First-principles data

Task: estimate the ωB97M-V//ωB97X-D3(BJ) result for the gas-phase dissociative electron attachment e⁻ + InH2F → InHF + H⁻ (remark: not checked against measurements).
Answer: reaction threshold energy from thermochemistry at 0 K 2.20 eV

Q: What does PBE0-D3(BJ)//ωB97X-D3(BJ) give for the NH3⁺ + TiF2 + 2e⁻ fragmentation channel of gas-phase TiF2(NH3) under electron impact (remark: not checked against measurements)?
A: The reaction threshold energy from thermochemistry at 0 K is 11.25 eV.

Q: What does B2GP-PLYP-D3(BJ)//ωB97X-D3(BJ) give for the gas-phase dissociative electron attachment e⁻ + AuMe(C2H4) → Au(C2H4) + CH3⁻ (remark: not checked against measurements)?
A: The reaction threshold energy from thermochemistry at 0 K is 3.35 eV.

Task: estimate the B2GP-PLYP-D3(BJ)//ωB97X-D3(BJ) result for the CO⁺ + Pt(CO)2(PH3) + 2e⁻ fragmentation channel of gas-phase Pt(CO)3(PH3) under electron impact (remark: not checked against measurements).
Answer: reaction threshold energy from thermochemistry at 0 K 14.85 eV

Task: estimate the CCSD(T)//ωB97X-D3(BJ) result for electron-impact dissociative attachment of NbCl4 gas forming NbCl3 and Cl⁻ (remark: not checked against measurements).
Answer: reaction threshold energy from thermochemistry at 0 K 0.57 eV

Task: estimate the B2GP-PLYP-D3(BJ)//ωB97X-D3(BJ) result for the gas-phase dissociative electron attachment e⁻ + SnMe(NMe2)3 → Sn(NMe2)3 + CH3⁻ (remark: not checked against measurements).
Answer: reaction threshold energy from thermochemistry at 0 K 2.64 eV

Task: estimate the CCSD(T)//ωB97X-D3(BJ) result for Br⁻ formation from gaseous SeO2Br by electron-induced ion-pair dissociation, leaving SeO2⁺ (remark: not checked against measurements).
Answer: reaction threshold energy from thermochemistry at 0 K 8.49 eV

Task: estimate the ωB97M-V//ωB97X-D3(BJ) result for the gas-phase dissociative electron attachment e⁻ + WO2Me2 → WO2Me + CH3⁻ (remark: not checked against measurements).
Answer: reaction threshold energy from thermochemistry at 0 K 3.50 eV